Calculated properties

[PBEsol] rhombohedral Al2HfVN4 (space group R3m, #160): density of states within about 0.2 eV of the Fermi level = 0.223 states/eV per atom
[PBEsol+DMFT] Fe3Ir (space group P63/mmc), -1.5% biaxial strain in the (0001) plane: largest lasting moment of a d shell in the paramagnet = 0.399 μB, largest instantaneous moment of a d shell = 1.885 μB, mass enhancement of the quasiparticles = 1.529
[rigid-ion Morse (force field)] SrCaSn2O6 (space group P4/mmm): volume = 13.2 Å³/atom
[PBEsol] Pb7Se3Te4 (space group R3m) (remark: doubtful): hole mass (harmonic mean over directions) = 0.116 m_e
[PBEsol] A15 V3Al, +1% biaxial strain in the (001) plane: volume = 13.4 Å³/atom
[PBEsol] orthorhombic Sc4GeSe3 (space group Cmmm, #65): density of states within about 0.2 eV of the Fermi level = 0.427 states/eV per atom, shear modulus (Hill average) = 52.68 GPa, Young's modulus (Hill average) = 131.3 GPa, Poisson's ratio (Hill average) = 0.246, longitudinal speed of sound in a polycrystal = 5.532 km/s, transverse speed of sound in a polycrystal = 3.209 km/s
[M06-SX] monoclinic AlTaO4 (space group P21/c, #14): theoretical smallest direct gap = 6.034 eV
[PBEsol] HfTa2VO8 (space group C222): magnetic moment = 0.21 μB/atom
[HSE06] trigonal RbMgCrCl6 (space group P312, #149), on the lattice of RbMgCrBr6: mean distance to the nearest neighbour = 2.558 Å, mean distance from the Cl site to its 2 nearest neighbours = 2.498 Å
[MS2] cubic CoSn (space group Pm-3m, #221): density of states within about 0.2 eV of the Fermi level = 0.293 states/eV per atom, mean Fermi velocity = 6.374 10⁵ m/s, spin polarisation near the Fermi level = 22.09 %, largest spin moment on one atom = 1.031 μB
[rMGGAC] tetragonal ordered Fe3Si0.5Ge0.5 (space group P4/mmm, #123), no spin: density of states within about 0.2 eV of the Fermi level = 1.496 states/eV per atom
[PBEsol] Li2HgSiS3Se (space group Cm) (remark: doubtful): hole mass (harmonic mean over directions) = 1.391 m_e